DFT results

SnCdHg2S4 [I-4, #82]
functional: DFT-r2SCAN
volume: 27.7 Å^3/atom

PbCd3SeS3 [Cm, #8]
functional: DFT-HSE06
GH: 11.72 GPa
isotropic Young's modulus in the Voigt–Reuss–Hill (VRH) scheme: 31.52 GPa
E_mix (ref. PbCd3S4 and PbCd3Se4, both Cm): -1.156 meV atom⁻¹
ν (Hill average): 0.345
longitudinal wave velocity of the polycrystalline aggregate: 3.014 km s⁻¹
polycrystalline transverse sound velocity: 1.465 km s⁻¹

BaInTaO5 [C2/c, #15]
functional: HSE12s
electron effective mass: 0.48 m_e

PbZnCd2SSe3 [Pm, #6]
functional: PET-OMAD-S (machine-learned potential)
ΔHf: -0.50 eV atom⁻¹

Ni8In2Bi [P4/mmm, #123]
functional: DFT-r2SCAN
length of lattice vector a: 3.687 Å
unit-cell parameter c: 11.12 Å

BaPtBi [P-6m2, #187], K replacing Ba, 1 in 8
functional: DFT-r2SCAN
D(E) averaged from about 0.4 eV below to about 0.4 eV above EF: 0.628 states/eV per atom

K2CoSnO4 [I-4, #82], neutral Sn vacancy, 32-atom cell
functional: DFT-r2SCAN
total spin magnetic moment of the cell: 16 Bohr magnetons
max. atomic spin moment ms: 2.892 Bohr magnetons

La5As4Bi [I4/mmm], (110) surface, 9.3 Å film
functional: DFT-PBEsol
surface formation energy: 0.60 J/m2

HfTiSe4 [P2/m, #10], vanadium replacing Ti, 1 in 4
functional: rVV10
substitution energy E_sub: 1.62 eV

Mg4Al7Ge [C2, #5], middle pair
functional: PET-OMat-S (machine-learned potential)
pair association energy (negative favors association): 0.028 eV

Ti4RhAg [P4/mmm], (110) surface, 6.4 Å film
functional: DFT-PBEsol
D(E) averaged from about 0.2 eV below to about 0.2 eV above EF: 1.660 states/eV per atom

BaSrHfS4 [P21/m, #11]
functional: GLLB-SC
calculated band-gap energy: 4.69 eV